{"compound": "orthorhombic La2Co3", "space_group": "Cmce", "method": "r2SCAN", "energy of formation [eV/atom]": 0.0}
{"compound": "YZrN2", "space_group": "R-3m", "method": "revTPSS", "energy of formation [eV/atom]": -1.9}
{"compound": "Y24Al7RhO48", "space_group": "P1", "method": "r2SCAN", "energy of formation [eV/atom]": -3.6}
{"compound": "tetragonal Zr3Ge2", "space_group": "P4/mbm", "method": "r2SCAN", "energy of formation [eV/atom]": -0.9}
{"compound": "cubic Y3Mg3N", "space_group": "Fd-3m", "method": "r2SCAN", "energy of formation [eV/atom]": -0.6}
{"compound": "monoclinic Ho2Mo2C3", "space_group": "C2/m", "method": "r2SCAN", "energy of formation [eV/atom]": -0.5}
{"compound": "tetragonal zinc fluoride", "system": "no spin", "observed": "ZnF2 (P42/mnm): formation enthalpy = -179 kcal/mol, or -2.59 eV/atom", "method": "r2SCAN+rVV10", "energy of formation [eV/atom]": -2.6}
{"compound": "Fe2CoPt4Cu", "space_group": "P4mm", "method": "r2SCAN", "energy of formation [eV/atom]": -0.3}
{"compound": "tetragonal Cd8Zn23MnTe32", "space_group": "P-42m", "method": "r2SCAN+rVV10", "energy of formation [eV/atom]": -0.5}
{"compound": "trigonal MgAl2Ge2", "space_group": "P-3m1", "method": "r2SCAN", "energy of formation [eV/atom]": -0.1}
{"compound": "TbNb2N4", "space_group": "Cmcm", "method": "r2SCAN", "energy of formation [eV/atom]": -1.5}
{"compound": "cubic neodymium iridate", "space_group": "Fd-3m", "method": "r2SCAN", "energy of formation [eV/atom]": -2.2}
{"compound": "La5Sn3C", "space_group": "P63/mcm", "method": "r2SCAN", "energy of formation [eV/atom]": -0.8}
{"compound": "CaTi2O4-type magnesium chromite", "observed": "MgCr2O4 (Fd-3m): formation enthalpy = -418.54 kcal/mol (298 K)", "method": "r2SCAN+U", "energy of formation [eV/atom]": -2.5}
{"compound": "orthorhombic Ti2NbCo3", "space_group": "Imma", "method": "r2SCAN", "energy of formation [eV/atom]": -0.3}
{"compound": "trigonal SnGe4O9", "space_group": "P321", "method": "HSE06", "energy of formation [eV/atom]": -1.6}
{"compound": "orpiment (arsenic trisulfide)", "observed": "formation enthalpy = -85.8 kJ/mol (α, orpiment, 298.15 K)", "method": "r2SCAN+rVV10", "energy of formation [eV/atom]": -0.2}
{"compound": "V2GaN MAX phase", "method": "r2SCAN+rVV10", "energy of formation [eV/atom]": -0.9}
{"compound": "tetragonal Ac5SnTe4", "space_group": "I4/m", "method": "r2SCAN", "energy of formation [eV/atom]": -1.7}
{"compound": "hexagonal Zr5In3Si", "space_group": "P63/mcm", "method": "r2SCAN+rVV10", "energy of formation [eV/atom]": -0.6}
{"compound": "Sr3Ta6Si4O26", "space_group": "P-62m", "method": "r2SCAN", "energy of formation [eV/atom]": -3.2}
{"compound": "orthorhombic SrGd2O4", "space_group": "Pnma", "method": "HSE06", "energy of formation [eV/atom]": -3.3}
{"compound": "Hf4Mn2In5", "space_group": "Pbam", "method": "r2SCAN", "energy of formation [eV/atom]": -0.1}
{"compound": "monoclinic Zr2NiP", "space_group": "P21/m", "method": "r2SCAN", "energy of formation [eV/atom]": -1.1}